First-principles data

| formula | method | remark | hopping diffusion barrier in the easiest direction [eV] | barrier for exchange with a surface atom [eV] |
|---|---|---|---|---|
| indium adatom on copper (100) | RPBE | the same calculation in r2SCAN+rVV10 missed its lab check on barriers | 0.183 | 0.773 |
| a single Mg adatom on Au(100) | RPBE | the same calculation in r2SCAN+rVV10 missed its lab check on barriers | 0.636 | 0.115 |